First-principles data

According to DFT (LDA), monoclinic KSbS [P2_1/m] has a mean electron effective mass of 0.18 m_e.
According to mTASK, orthorhombic Sn2SrBaS6 [Amm2] has a mean electron effective mass of 0.24 m_e.
At the DFT-PBEsol level, monoclinic ZrHf2Se4S2 [Cm] shows a mean electron effective mass of 0.46 m_e.
According to vdW-DF3-opt2, TaNbO2I6 [Cm] (remark: doubtful) has a mean electron effective mass of 4.48 m_e.
According to DFT-PBEsol, trigonal ZrAl2MgO6 [P-3m1] (remark: doubtful) has a mean electron effective mass of 3.83 m_e.
According to DFT-HSE06, Li2ZnGeS2Se2 [C2] (remark: doubtful) has a mean electron effective mass of 0.25 m_e.
At the EV93 level, CdY2SiO6 [R-3] shows a mean electron effective mass of 0.50 m_e.
At the DFT (LDA) level, rhombohedral TaLi3SSe3 [R3m] (remark: doubtful) shows a mean electron effective mass of 1.23 m_e.
According to DFT-PBEsol, triclinic GaPO2Se2 [P1] has a mean electron effective mass of 0.41 m_e.
According to DFT-r2SCAN, tetragonal ZrLiRb2OF5 [I4mm] (remark: doubtful) has a mean electron effective mass of 7.56 m_e.
According to DFT-r2SCAN, monoclinic Al2Ga3InSb6 [Cm] has a mean electron effective mass of 0.04 m_e.
According to DFT-PBEsol, triclinic AlGaMgSe3Te [P1] has a mean electron effective mass of 0.20 m_e.